Computed values

formula, case, theory, remark, formation energy of the charge state -1 defect from the hydrogen-passivated site [eV]
In dangling bond with two As and one O back bonds near the interface between Al₂O₃ and In-terminated InAs(001), "0.5 Å into the InAs from interface 2, the lower cation-terminated (001) face of InAs against Al2O3, Fermi level at the VBM of InAs, against H2 molecules", HSE06, one site in one model; a charge may be bound only by the small cell; not checked against measurements, 1.50